| compound | symmetry | theory | formation energy [eV/atom] |
|---|---|---|---|
| monoclinic SCl4 | P21/m | r2SCAN+D4 | -0.29 |